Calculated properties

When dissociative attachment (e + AuS → Au⁻ + S, gas phase) is calculated with B2GP-PLYP-D3(BJ)//ωB97X-D3(BJ) (remark: not checked against measurements; includes a large, rough spin-orbit shift), the thermochemical threshold E_th(0 K) is 0.51 eV.

We ran DFT-HSE06 on the C–C complex (C_{Si}–C_{Si}) in alpha-quartz SiO₂ (space group #154) (charge +1, spin 1/2, about C1 symmetry, nucleus: Si with 4 O at 1.60 to 1.66 Å, 1.66 Å from the atom with the most spin) (remark: the isotropic part lacks core polarization) and found that its ²⁹Si principal hyperfine coupling constant (smallest in magnitude) is 38.8 MHz, its ²⁹Si principal hyperfine coupling constant (intermediate in magnitude) is 40.5 MHz and its largest-magnitude principal component of A(²⁹Si) is 42.0 MHz.